## NbVO5 (C2)
vdW-DF2 results
calculated max. energy gap near EF: 1.665 eV
calculated energy gap between occupied and unoccupied states: 1.665 eV

## perovskite LaLuO3, P replacing O (4-fold site), substituted fraction x = 1/24
HSE06 results
calculated max. energy gap near EF: 2.959 eV
calculated energy gap between occupied and unoccupied states: 1.505 eV
cell spin magnetic moment: 1 Bohr magnetons
maximum atom-resolved spin moment: 0.501 Bohr magnetons
experimental value: undoped LaLuO3 (perovskite, Pnma): optical gap 5.6 eV

## TiSnSe4 (P2/c)
HSE06+D3(BJ) results
calculated max. energy gap near EF: 0.372 eV
calculated energy gap between occupied and unoccupied states: 0.372 eV

## Sr2CaIn2As4 (P-1), neutral vacancy on the Ca sublattice, 36-site supercell
HSE06 results
remark: doubtful: the cell's symmetry or starting geometry may have kept it from a lower structure
calculated max. energy gap near EF: 0.594 eV
calculated energy gap between occupied and unoccupied states: 0.000 eV